First-principles data

DFT-PBEsol gives KRbH2 (P4/mmm) a volume of 20.1 Å³ per atom.

DFT-PBE predicts that a two-dimensional (2D) nanosheet of HfZrSe<sub>2</sub>Te<sub>2</sub> (+1.5% uniaxial strain along the shortest lattice vector) (remark: doubtful) has a density of states within about 0.2 eV of the Fermi level of 0.121 states/eV per atom.